First-principles data

Formula  Space group  Theory  Volume [Å³/atom]
YNbO3  I4/mmm  r2SCAN  12.2
W3In  P4/nmm  r2SCAN  17.5
AgScMoO5  Cmce  r2SCAN+rVV10  16.8
SrMnO2  P6_3mc  r2SCAN  15.5
ScRu2Ge2  I4/mmm  r2SCAN  16.8
Zr2WN4  Cmmm  r2SCAN  12.7
Ba2NiPdO5  C2/m  r2SCAN+U  14.7
AlMoPO7  P21/c  r2SCAN+rVV10  12.0